Simulation summary

With r2SCAN+rVV10, we obtain for MgHgSe$_{2}$ in Pmn2$_{1}$, no. 31 a bulk over shear modulus of 3.50, a longitudinal sound speed of 3.49 km/s, a transverse sound speed of 1.59 km/s, a mean sound speed of 1.79 km/s, a Debye temperature of 177 K and a minimum lattice thermal conductivity of 0.41 W/(m K).